{"compound": "alpha-cristobalite GeO2", "space_group": "P41212", "system": "(001) surface, 7.2 Å film", "method": "PBEsol", "electron affinity (EA) [eV]": 6.00}
{"compound": "monoclinic AlGa₃N₂P₂", "space_group": "Cm", "system": "(010) facet, 7.0 Å slab", "method": "PBEsol", "electron affinity (EA) [eV]": 3.82}
{"compound": "CdZn4Se5", "space_group": "I-4m2", "system": "(100) surface, 6.1 Å film", "method": "PBE", "electron affinity (EA) [eV]": 3.59}
{"compound": "orthorhombic SnS", "space_group": "Pnma", "system": "(110) facet, 9.4 Å slab", "measured": "SnS (Pnma): electron affinity = 3.65 eV (single crystal, 300 K, XPS and IPES)", "method": "WC", "remark": "doubtful", "electron affinity (EA) [eV]": 4.27}